{"compound": "zircon (ZrSiO₄)", "system": "La_Zr-Y_Zr complex, most stable configuration of each charge state", "method": "HSE06", "remark": "the supercell may bias an open shell's anisotropy; not checked against measurements", "lowest principal value of the elastic dipole (positive if it expands the crystal) (charge +1, Fermi level at the valence band top) [eV]": 32.8, "middle principal value of the elastic dipole (positive if it expands the crystal) (charge +1, Fermi level at the valence band top) [eV]": 38.1, "highest principal value of the elastic dipole (positive if it expands the crystal) (charge +1, Fermi level at the valence band top) [eV]": 45.5}
{"compound": "gaseous SH(OMe)", "system": "name: hydrido(methoxo)sulfur", "method": "binary-encounter-Bethe (BEB) theory on G0W0 levels//ωB97X-D3(BJ)", "remark": "this method missed its lab check", "peak total electron-impact ionization cross section [Å²]": 8.74}
{"compound": "InAl3P4", "space_group": "P-43m", "system": "interstitial Si, an ordered alloy", "method": "HSE06", "distance from the Si atom to its nearest neighbour, P (charge +2) [Å]": 2.33, "distance from the Si atom to its nearest neighbour, P (charge -2) [Å]": 2.25}
{"compound": "a-InGaZnO (In:Ga:Zn = 2:1:3)", "system": "In atom (bonded to 4 O; to 5 O without the defect; 2.46 Å from the defect) at an O vacancy (charge 0; the missing O was bonded to 3 In and 1 Zn; nearest metals In at 1.7 Å, Zn at 1.9 Å, In at 2.5 Å, In at 2.6 Å and In at 3.2 Å)", "method": "HSE06 on r2SCAN geometries", "remark": "such values missed their lab check, which had only other elements; a learned potential made the glass; includes a lasting rearrangement of the glass; the sign means little, as η is near 1", "quadrupole coupling C_Q of ¹¹⁵In [MHz]": 279}